DFT results

Compound	Symmetry	Theory	Atomic volume [Å³/atom]
VW3Se4Te4	P3m1, no. 156	r2SCAN+rVV10	23.1
KScHf2O6	P4/mmm, no. 123	MACE-MPA-0 (machine-learned potential)	13.5